DFT results

At the RPBE//rev-vdW-DF2 level, the reaction Ni(EtCp)2(g) + 5 H2(g) → Ni(s) + 7 C2H4(g) (remark: this method missed its lab check, putting depositions too far uphill) shows a reaction energy from total electronic energies of -0.03 eV, a Gibbs free energy of reaction at 200 °C and 1 bar partial pressure of each gas of -1.10 eV, a Gibbs free energy of reaction at 300 °C and 1 bar partial pressure of each gas of -1.43 eV and a Gibbs free energy of reaction at 400 °C and 1 bar partial pressure of each gas of -1.73 eV.
At the PBEsol on r²SCAN+rVV10 geometries level, (001)-oriented polar orthorhombic HfO2 (space group Pca2_1) between short-circuited (110)-oriented molybdenum electrodes (8 cation planes thick, bcc Mo strained to fit the film, abrupt single-domain model, polarization counted from cubic fluorite, with 1/2 O added and 1/2 H added for each outermost cation at its top interface, polarized away from the top interface) (remark: not checked against measurements) shows an E⊥ in the film (normal to the film plane, negative if opposing P) of 2.5 MV/cm.
At the r²SCAN level, N at the Si site with added H near the SiO2/Si(001) interface, interface structure 3 (0.8 angstroms inside the SiO2 (amorphous) from interface 1) (remark: one site in one model; a metastable level in HSE06; the passivant doesn't stay bonded at the defect; its depth differs with its charge; the same calculation in HSE06 missed its lab check) shows an Et − Ev (+2/+1), Si of 0.03 eV.
According to PBEsol, a pair made of O in an interstitial position and a vacant Ni site (O_i–Va_Ni) in Ni5Al3 (Cmmm) (Ni(2a) vacancy, setting with a < b) (remark: not checked against measurements; a lower pair with a displaced host atom isn't counted) has a defect formation energy relative to the lowest-energy O site at the Ni-rich limit where a native defect becomes spontaneous of 0.82 eV, a defect formation energy relative to the lowest-energy O site at the Al-rich limit where a native defect becomes spontaneous of 0.82 eV and a ΔEf relative to the most stable O site (midpoint chemical potentials) of 0.82 eV.